Calculated properties

With DFT (r2SCAN), we obtain for IrSbTe(001) surface (space group P2_13) (d_slab = 9.6 Å) a conduction band minimum below the vacuum level of 4.63 eV.
With OFR2, we obtain for Mg6ZnIn2 (space group P-62m) a N(E) within ~0.4 eV of EF of 0.391 states/eV per atom.
Calculations on Hf substituting for Zr in ZrCu5 (space group P6/mmm) (1 out of 6) with DFT (r2SCAN) yield a N(E) within ~0.4 eV of EF of 0.660 states/eV per atom.
Calculations on the (010) surface of FeBi2SnO6 (space group P21/c) (6.0 Å film) with r2SCAN+rVV10 yield a net magnetization of 0.40 Bohr magnetons per atom.
Calculations on YRhIn(10-10) surface (space group P-62m) (d_slab = 19.2 Å) with DFT (LDA) yield a N(E) within ~0.2 eV of EF of 0.636 states/eV per atom.
With rVV10, we obtain for U2Ir2Sn(100) surface (space group P4/mbm) (d_slab = 11.4 Å) a calculated band gap Eg of 0.00 eV.
Calculations on a neutral Al-on-Zn antisite defect (site 2 of 3) in Ba2Zn4AlSn3 (space group P-4m2) (supercell of 30 atoms) with DFT (r2SCAN) yield a N(E) within ~0.4 eV of EF of 0.265 states/eV per atom.
With DFT (r2SCAN), we obtain for Cd3HgSe2S2 (space group Amm2) a mean Se–neighbor distance (4 nearest neighbors) of 2.650 angstrom.
Calculations on Si substituting for As (site 1 of 4) in Ga2AlAs2Sb (space group P3m1) (1 out of 12) with N12 yield a substitutional energy of 1.24 eV.
With DFT-PBEsol, we obtain for a thin (110)-oriented layer of Pd2AuZn (ca. 9 Å thick) a lattice parameter a of 4.388 angstrom, a unit-cell parameter b of 6.206 angstrom, a mean nearest-neighbor separation of 2.640 angstrom and a separation of the outermost nuclei along the surface normal of 7.047 angstrom.
With PET-OMat-S (machine-learned potential), we obtain for a neutral Co-on-Rh antisite defect (next to 6 La and 1 Pt) in La6Rh2CoPt (space group R3) (30 atoms per supercell, pure elements as reference) a formation energy of 1.42 eV.
Calculations on a neutral Zr-on-Hf antisite (site 4 of 4) in Hf4ZrS8Te2 (space group P3m1) (45-atom cell, from the pure elements) with r2SCAN+D3(BJ) yield a formation energy of -0.11 eV.